tetragonal KInTe₂(110) grown on monoclinic LuTaO₄(111̄) was studied in r2SCAN+rVV10 with HSE06 band edges, where its valence band offset of KInTe₂ with respect to LuTaO₄ equals 3.82 eV and its conduction band offset of KInTe₂ with respect to LuTaO₄ equals -0.28 eV.

Within r2SCAN with hybrid band edges, an a-SiO₁.₂₂N₀.₅₂ gate dielectric on GaN (remark: a learned potential made the glass; this method failed a lab check: barrier for electrons) is found to have an electron barrier height of 3.227 eV.

Within r2SCAN+rVV10 with HSE06 band edges, HfO₂(010) [Pbca] grown on cubic SrTe(100) is found to have a valence band offset of HfO₂ with respect to SrTe of -3.21 eV and a conduction band offset of HfO₂ with respect to SrTe of 0.61 eV.

the Ti₂Ga/AlGaN₂(0001) contact was studied in r2SCAN with HSE06 band edges (remark: this method failed its lab check), where its electron Schottky barrier equals 0.38 eV and its hole Schottky barrier equals 3.80 eV.

Within r2SCAN with hybrid band edges, an a-Ca₀.₉Hf₀.₁O₁.₁ gate dielectric on GaN (remark: a learned potential made the glass) is found to have a hole barrier height of 0.648 eV.

monolayer HfSe2 on Ta(110) was studied in r2SCAN+rVV10 with HSE06 band edges (remark: the sheet didn't stay whole; this method failed a lab check: a barrier's change between two contacts, against spectra), where its electron Schottky barrier equals 0.397 eV and its hole Schottky barrier equals 0.739 eV.

the ScAs/SiGe(100) contact was studied in r²SCAN, where its interface energy equals 1.09 J m-2.

rhombohedral KPrS₂(0001) grown on trigonal SrZn₂P₂(0001) was studied in r2SCAN+rVV10 with HSE06 band edges (remark: 4f levels left out), where its valence band offset of KPrS₂ with respect to SrZn₂P₂ equals 0.86 eV and its conduction band offset of KPrS₂ with respect to SrZn₂P₂ equals 2.49 eV.

Within r2SCAN+rVV10 with HSE06 band edges, a film of hexagonal Nb₄AlC₃(0001) on orthorhombic BaSiN₂(010) (remark: this method failed a lab check: a barrier's change between two metals on one substrate) is found to have an electron Schottky barrier of 3.69 eV and a hole Schottky barrier of 0.45 eV.

Within r2SCAN+rVV10 with HSE06 band edges, F-43m SiGe(110) on P-4m2 Ga2AsP(100) [zincblende (110)] (remark: not checked against measurements) is found to have a valence band offset of SiGe with respect to Ga₂AsP of 0.46 eV and a conduction band offset of SiGe with respect to Ga₂AsP of -0.29 eV.

Within r2SCAN+rVV10 with HSE06 band edges, a film of hexagonal TaB₂(101̄2) on cubic CdTe(110) (remark: this method failed a lab check: a barrier's change between two metals on one substrate) is found to have an electron Schottky barrier of 0.07 eV and a hole Schottky barrier of 1.22 eV.

orthorhombic Ca₃AsN(110) grown on trigonal La₂O₃(0001) was studied in r2SCAN+rVV10 with HSE06 band edges, where its valence band offset of Ca₃AsN with respect to La₂O₃ equals 3.20 eV and its conduction band offset of Ca₃AsN with respect to La₂O₃ equals -0.44 eV.

a cubic AcH₂(111)/hexagonal CdSe(101̄0) stack was studied in r2SCAN+rVV10, where its shortest nearest-neighbour distance across the interface equals 3.13 Å and its interface dipole potential equals -2.17 eV.

Within r2SCAN+rVV10 with HSE06 band edges, Cu(001) on Sc2O3(110) (bixbyite structure) is found to have an electron Schottky barrier of 2.20 eV.

Within r2SCAN+rVV10, a cubic PbSe(100)/cubic FeSi(100) stack is found to have a work of interfacial separation of 1.61 J m-2, a shortest nearest-neighbour distance across the interface of 2.38 Å and an interface dipole potential of -0.30 eV.

Pt(311)/GaN(101̄0) interface with Se on the N site (2.02 × 10¹⁴ atoms per square centimeter) was studied in HSE06 (remark: the reference site may not be converged; a lone dopant may differ; an idealized interface; the same calculation in r2SCAN failed its lab check on Si and Ge), where its E_seg (relative to bulk GaN) equals -3.20 eV.